Simulation summary

Crystal & Space group & Case & Theory & V/N [A^3/atom] \\
\hline
MgCd2Sn2Se5 & R3m & R3m order with 30% unlike pairs & r2SCAN & 24.2 \\